{"formula": "vapor-phase conversion of TaI5 and SiH2Cl2 into TaClI4 and SiH2ClI by exchange of ligands", "xc": "transition-state theory with Eckart tunneling on PW6B95-D3(BJ)//ωB97X-D3(BJ)", "remark": "not checked against measurements", "log₁₀[k∞(100 °C)/(cm³ molec⁻¹ s⁻¹)]": -23.3, "log₁₀[k∞(200 °C)/(cm³ molec⁻¹ s⁻¹)]": -21.6, "log₁₀[k∞(300 °C)/(cm³ molec⁻¹ s⁻¹)]": -20.5, "log₁₀[k∞(400 °C)/(cm³ molec⁻¹ s⁻¹)]": -19.7}
{"formula": "insertion reaction SiCl(CH3)3 + SiCl2 → CH3SiCl(CH3)SiCl2CH3 in the gas phase", "xc": "transition-state theory with Eckart tunneling on r2SCAN-D4//ωB97X-D3(BJ)", "remark": "the same calculation in ωB97M-V missed its lab check on rates; may be far slower at low pressure", "log₁₀[k∞(100 °C)/(cm³ molec⁻¹ s⁻¹)]": -27.9, "log₁₀[k∞(200 °C)/(cm³ molec⁻¹ s⁻¹)]": -25.3, "log₁₀[k∞(300 °C)/(cm³ molec⁻¹ s⁻¹)]": -23.6, "log₁₀[k∞(400 °C)/(cm³ molec⁻¹ s⁻¹)]": -22.3}
{"formula": "gas-phase reaction WF6 + SiH3OH → W(OSiH3)F5 + HF", "case": "second reactant: a molecular model of a lone silanol, in its smallest model; surface modeled: silica", "xc": "transition-state theory with Eckart tunneling on ωB97M-V//ωB97X-D3(BJ)", "remark": "not checked against measurements", "log₁₀[k∞(100 °C)/(cm³ molec⁻¹ s⁻¹)]": -22.7, "log₁₀[k∞(200 °C)/(cm³ molec⁻¹ s⁻¹)]": -21.0, "log₁₀[k∞(300 °C)/(cm³ molec⁻¹ s⁻¹)]": -19.8, "log₁₀[k∞(400 °C)/(cm³ molec⁻¹ s⁻¹)]": -19.0}
{"formula": "gas-phase abstraction Sc(MeCp)3 + H → Sc(cyclo[C(CH2)CHCHCHCH])(MeCp)2 + H2", "xc": "transition-state theory with Eckart tunneling on PBE0-D3(BJ)//ωB97X-D3(BJ)", "remark": "not checked against measurements", "log₁₀[k∞(100 °C)/(cm³ molec⁻¹ s⁻¹)]": -12.7, "log₁₀[k∞(200 °C)/(cm³ molec⁻¹ s⁻¹)]": -12.4, "log₁₀[k∞(300 °C)/(cm³ molec⁻¹ s⁻¹)]": -12.1, "log₁₀[k∞(400 °C)/(cm³ molec⁻¹ s⁻¹)]": -11.9}
{"formula": "the gas-phase reaction HfI4 + Si(OH)(OSiH3)3 → Hf(OSi(OSiH3)3)I3 + HI", "case": "second reactant: a molecular model of a lone silanol; surface modeled: silica", "xc": "transition-state theory with Eckart tunneling on PW6B95-D3(BJ)//ωB97X-D3(BJ)", "remark": "not checked against measurements; another of the model's groups binds in the highest saddle, which may lie too low; overstated, as the saddle lies below the reactants", "log₁₀[k∞(100 °C)/(cm³ molec⁻¹ s⁻¹)]": -14.1, "log₁₀[k∞(200 °C)/(cm³ molec⁻¹ s⁻¹)]": -14.8, "log₁₀[k∞(300 °C)/(cm³ molec⁻¹ s⁻¹)]": -15.2, "log₁₀[k∞(400 °C)/(cm³ molec⁻¹ s⁻¹)]": -15.5}
{"formula": "vapor-phase conversion of AlF3 and SiH2Cl2 into AlHF2 and SiHCl2F by exchange of ligands", "xc": "transition-state theory with Eckart tunneling on r2SCAN-D4//ωB97X-D3(BJ)", "remark": "not checked against measurements", "log₁₀[k∞(100 °C)/(cm³ molec⁻¹ s⁻¹)]": -17.7, "log₁₀[k∞(200 °C)/(cm³ molec⁻¹ s⁻¹)]": -17.0, "log₁₀[k∞(300 °C)/(cm³ molec⁻¹ s⁻¹)]": -16.5, "log₁₀[k∞(400 °C)/(cm³ molec⁻¹ s⁻¹)]": -16.2}
{"formula": "gas-phase conversion of WCl5 to W(SiH3)Cl4 via silylation by Si2H6 with release of SiH3Cl", "xc": "transition-state theory with Eckart tunneling on PBE0-D3(BJ)//ωB97X-D3(BJ)", "remark": "not checked against measurements; strong spin-orbit coupling is left out", "log₁₀[k∞(100 °C)/(cm³ molec⁻¹ s⁻¹)]": -28.5, "log₁₀[k∞(200 °C)/(cm³ molec⁻¹ s⁻¹)]": -25.6, "log₁₀[k∞(300 °C)/(cm³ molec⁻¹ s⁻¹)]": -23.6, "log₁₀[k∞(400 °C)/(cm³ molec⁻¹ s⁻¹)]": -22.2}
{"formula": "protonolysis reaction AlH(CH3)2(g) + N2H4(g) → AlH(NH2NH)(CH3)(g) + CH4(g)", "xc": "transition-state theory with Eckart tunneling on PBE0-D3(BJ)//ωB97X-D3(BJ)", "remark": "the same calculation in ωB97M-V missed its lab check on rates", "log₁₀[k∞(100 °C)/(cm³ molec⁻¹ s⁻¹)]": -15.1, "log₁₀[k∞(200 °C)/(cm³ molec⁻¹ s⁻¹)]": -14.9, "log₁₀[k∞(300 °C)/(cm³ molec⁻¹ s⁻¹)]": -14.8, "log₁₀[k∞(400 °C)/(cm³ molec⁻¹ s⁻¹)]": -14.6}
{"formula": "gas-phase reaction Hf(MeCp)2(CH3)2 + Si(NH2)4 → Hf(MeCp)2(CH3)(NH2) + Si(CH3)(NH2)3", "case": "second reactant: a molecular model of an amino group; surface modeled: silicon nitride", "xc": "transition-state theory with Eckart tunneling on PW6B95-D3(BJ)//ωB97X-D3(BJ)", "remark": "not checked against measurements; another of the model's groups binds in the highest saddle, which may lie too low; part of the path wasn't followed, so the barrier may be higher", "log₁₀[k∞(100 °C)/(cm³ molec⁻¹ s⁻¹)]": -26.7, "log₁₀[k∞(200 °C)/(cm³ molec⁻¹ s⁻¹)]": -24.7, "log₁₀[k∞(300 °C)/(cm³ molec⁻¹ s⁻¹)]": -23.4, "log₁₀[k∞(400 °C)/(cm³ molec⁻¹ s⁻¹)]": -22.5}
{"formula": "protonolysis reaction SiH(CH3)3(g) + CH3OH(g) → Si(CH3)3(OCH3)(g) + H2(g)", "xc": "transition-state theory with Eckart tunneling on CCSD(T)//ωB97X-D3(BJ)", "remark": "the same calculation in ωB97M-V missed its lab check on rates", "log₁₀[k∞(100 °C)/(cm³ molec⁻¹ s⁻¹)]": -34.7, "log₁₀[k∞(200 °C)/(cm³ molec⁻¹ s⁻¹)]": -30.3, "log₁₀[k∞(300 °C)/(cm³ molec⁻¹ s⁻¹)]": -27.5, "log₁₀[k∞(400 °C)/(cm³ molec⁻¹ s⁻¹)]": -25.5}
{"formula": "vapor-phase conversion of MoO2Cl2 and SiH2Cl2 into MoH(O)2Cl and SiHCl3 by exchange of ligands", "xc": "transition-state theory with Eckart tunneling on ωB97M-V//ωB97X-D3(BJ)", "remark": "not checked against measurements", "log₁₀[k∞(100 °C)/(cm³ molec⁻¹ s⁻¹)]": -29.8, "log₁₀[k∞(200 °C)/(cm³ molec⁻¹ s⁻¹)]": -26.7, "log₁₀[k∞(300 °C)/(cm³ molec⁻¹ s⁻¹)]": -24.7, "log₁₀[k∞(400 °C)/(cm³ molec⁻¹ s⁻¹)]": -23.2}
{"formula": "addition reaction Nb((CH3)3CN)(N(CH3)2)3(g) + SiH4(g) → Nb((CH3)3CNH)(N(CH3)2)3(SiH3)(g)", "xc": "transition-state theory with Eckart tunneling on PBE0-D3(BJ)//ωB97X-D3(BJ)", "remark": "not checked against measurements; may be far slower at low pressure", "log₁₀[k∞(100 °C)/(cm³ molec⁻¹ s⁻¹)]": -27.4, "log₁₀[k∞(200 °C)/(cm³ molec⁻¹ s⁻¹)]": -24.4, "log₁₀[k∞(300 °C)/(cm³ molec⁻¹ s⁻¹)]": -22.4, "log₁₀[k∞(400 °C)/(cm³ molec⁻¹ s⁻¹)]": -20.9}
{"formula": "the gas-phase ligand exchange TaBr5 + Si2H6 → TaHBr4 + SiH3SiH2Br", "xc": "transition-state theory with Eckart tunneling on PBE0-D3(BJ)//ωB97X-D3(BJ)", "remark": "not checked against measurements", "log₁₀[k∞(100 °C)/(cm³ molec⁻¹ s⁻¹)]": -23.1, "log₁₀[k∞(200 °C)/(cm³ molec⁻¹ s⁻¹)]": -21.3, "log₁₀[k∞(300 °C)/(cm³ molec⁻¹ s⁻¹)]": -20.1, "log₁₀[k∞(400 °C)/(cm³ molec⁻¹ s⁻¹)]": -19.2}
{"formula": "homogeneous gas reaction MoO2Cl2 + H2O → MoO(OH)2Cl2 (addition route)", "xc": "transition-state theory with Eckart tunneling on ωB97M-V//ωB97X-D3(BJ)", "remark": "not checked against measurements; may be far slower at low pressure", "log₁₀[k∞(100 °C)/(cm³ molec⁻¹ s⁻¹)]": -24.3, "log₁₀[k∞(200 °C)/(cm³ molec⁻¹ s⁻¹)]": -22.2, "log₁₀[k∞(300 °C)/(cm³ molec⁻¹ s⁻¹)]": -20.7, "log₁₀[k∞(400 °C)/(cm³ molec⁻¹ s⁻¹)]": -19.6}
{"formula": "vapor-phase oxidative addition (OA) step Pt(CH3)2(CO)2 + H2 → PtH2(CH3)2(CO)2", "xc": "transition-state theory with Eckart tunneling on PBE0-D3(BJ)//ωB97X-D3(BJ)", "remark": "the same calculation in ωB97M-V missed its lab check on rates; may be far slower at low pressure", "log₁₀[k∞(100 °C)/(cm³ molec⁻¹ s⁻¹)]": -27.6, "log₁₀[k∞(200 °C)/(cm³ molec⁻¹ s⁻¹)]": -24.3, "log₁₀[k∞(300 °C)/(cm³ molec⁻¹ s⁻¹)]": -22.2, "log₁₀[k∞(400 °C)/(cm³ molec⁻¹ s⁻¹)]": -20.7}
{"formula": "gas-phase reaction Si(CH3)3(NHSi(CH3)3) + Si(OH)2(OSiH3)2 → Si(CH3)3(OSi(OH)(OSiH3)2) + Si(CH3)3(NH2)", "case": "second reactant: a molecular model of a geminal silanol; surface modeled: silica", "xc": "transition-state theory with Eckart tunneling on PBE0-D3(BJ)//ωB97X-D3(BJ)", "remark": "not checked against measurements", "log₁₀[k∞(100 °C)/(cm³ molec⁻¹ s⁻¹)]": -25.8, "log₁₀[k∞(200 °C)/(cm³ molec⁻¹ s⁻¹)]": -24.2, "log₁₀[k∞(300 °C)/(cm³ molec⁻¹ s⁻¹)]": -23.2, "log₁₀[k∞(400 °C)/(cm³ molec⁻¹ s⁻¹)]": -22.5}
{"formula": "vapor-phase conversion of SiBr4 and BH3 into SiHBr3 and BH2Br by exchange of ligands", "xc": "transition-state theory with Eckart tunneling on PW6B95-D3(BJ)//ωB97X-D3(BJ)", "remark": "not checked against measurements", "log₁₀[k∞(100 °C)/(cm³ molec⁻¹ s⁻¹)]": -19.4, "log₁₀[k∞(200 °C)/(cm³ molec⁻¹ s⁻¹)]": -18.0, "log₁₀[k∞(300 °C)/(cm³ molec⁻¹ s⁻¹)]": -17.1, "log₁₀[k∞(400 °C)/(cm³ molec⁻¹ s⁻¹)]": -16.4}
{"formula": "homogeneous gas reaction WOCl4 + HCl → W(OH)Cl5 (addition route)", "xc": "transition-state theory with Eckart tunneling on PW6B95-D3(BJ)//ωB97X-D3(BJ)", "remark": "not checked against measurements; may be far slower at low pressure", "log₁₀[k∞(100 °C)/(cm³ molec⁻¹ s⁻¹)]": -24.9, "log₁₀[k∞(200 °C)/(cm³ molec⁻¹ s⁻¹)]": -22.5, "log₁₀[k∞(300 °C)/(cm³ molec⁻¹ s⁻¹)]": -20.9, "log₁₀[k∞(400 °C)/(cm³ molec⁻¹ s⁻¹)]": -19.7}
{"formula": "homogeneous gas reaction MoO2Cl2 + BH3 → MoH(O)(BH2O)Cl2 (addition route)", "xc": "transition-state theory with Eckart tunneling on ωB97M-V//ωB97X-D3(BJ)", "remark": "not checked against measurements; in ωB97M-V at 300 °C it's limited by collisions, so only an upper bound; overstated, as the saddle lies below the reactants; may be far slower at low pressure", "log₁₀[k∞(100 °C)/(cm³ molec⁻¹ s⁻¹)]": -9.2, "log₁₀[k∞(200 °C)/(cm³ molec⁻¹ s⁻¹)]": -9.2, "log₁₀[k∞(300 °C)/(cm³ molec⁻¹ s⁻¹)]": -9.2, "log₁₀[k∞(400 °C)/(cm³ molec⁻¹ s⁻¹)]": -9.4}
{"formula": "vapor-phase oxidative addition (OA) step Mo(CO)5 + SiH2Cl2 → Mo(SiH2Cl)Cl(CO)5", "xc": "transition-state theory with Eckart tunneling on PW6B95-D3(BJ)//ωB97X-D3(BJ)", "remark": "the same calculation in ωB97M-V missed its lab check on rates; may be far slower at low pressure", "log₁₀[k∞(100 °C)/(cm³ molec⁻¹ s⁻¹)]": -16.8, "log₁₀[k∞(200 °C)/(cm³ molec⁻¹ s⁻¹)]": -16.5, "log₁₀[k∞(300 °C)/(cm³ molec⁻¹ s⁻¹)]": -16.2, "log₁₀[k∞(400 °C)/(cm³ molec⁻¹ s⁻¹)]": -16.0}
{"formula": "gas-phase protolytic ligand exchange between WCl6 and CH3CH(CH3)OH forming W(CH3CH(CH3)O)Cl5 and HCl", "xc": "transition-state theory with Eckart tunneling on r2SCAN-D4//ωB97X-D3(BJ) (ωB97X-V for some structures)", "remark": "the same calculation in ωB97M-V missed its lab check on rates", "log₁₀[k∞(100 °C)/(cm³ molec⁻¹ s⁻¹)]": -22.8, "log₁₀[k∞(200 °C)/(cm³ molec⁻¹ s⁻¹)]": -21.1, "log₁₀[k∞(300 °C)/(cm³ molec⁻¹ s⁻¹)]": -20.0, "log₁₀[k∞(400 °C)/(cm³ molec⁻¹ s⁻¹)]": -19.2}
{"formula": "gas-phase reaction Hf(MeCp)2(CH3)2 + B(OH)(OSiH3)2 → Hf(OB(OSiH3)2)(MeCp)2(CH3) + CH4", "case": "second reactant: a molecular model of boron's hydroxyl; surface modeled: silica", "xc": "transition-state theory with Eckart tunneling on PW6B95-D3(BJ)//ωB97X-D3(BJ)", "remark": "not checked against measurements", "log₁₀[k∞(100 °C)/(cm³ molec⁻¹ s⁻¹)]": -19.6, "log₁₀[k∞(200 °C)/(cm³ molec⁻¹ s⁻¹)]": -19.2, "log₁₀[k∞(300 °C)/(cm³ molec⁻¹ s⁻¹)]": -18.9, "log₁₀[k∞(400 °C)/(cm³ molec⁻¹ s⁻¹)]": -18.7}
{"formula": "the gas-phase oxidative addition Mo(CH2CHCH2)Cp(CO) + H2 → MoH2(CH2CHCH2)Cp(CO)", "xc": "transition-state theory with Eckart tunneling on PW6B95-D3(BJ)//ωB97X-D3(BJ)", "remark": "the same calculation in ωB97M-V missed its lab check on rates; in ωB97M-V at 300 °C it's limited by collisions, so only an upper bound; overstated, as the saddle lies below the reactants; may be far slower at low pressure", "log₁₀[k∞(100 °C)/(cm³ molec⁻¹ s⁻¹)]": -8.8, "log₁₀[k∞(200 °C)/(cm³ molec⁻¹ s⁻¹)]": -8.8, "log₁₀[k∞(300 °C)/(cm³ molec⁻¹ s⁻¹)]": -8.7, "log₁₀[k∞(400 °C)/(cm³ molec⁻¹ s⁻¹)]": -8.7}
{"formula": "vapor-phase conversion of TaBr5 and AlH3 into TaHBr4 and AlH2Br by exchange of ligands", "xc": "transition-state theory with Eckart tunneling on ωB97M-V//ωB97X-D3(BJ)", "remark": "not checked against measurements; in ωB97M-V at 300 °C it's limited by collisions, so only an upper bound; overstated, as the saddle lies below the reactants", "log₁₀[k∞(100 °C)/(cm³ molec⁻¹ s⁻¹)]": -9.4, "log₁₀[k∞(200 °C)/(cm³ molec⁻¹ s⁻¹)]": -9.3, "log₁₀[k∞(300 °C)/(cm³ molec⁻¹ s⁻¹)]": -9.3, "log₁₀[k∞(400 °C)/(cm³ molec⁻¹ s⁻¹)]": -9.3}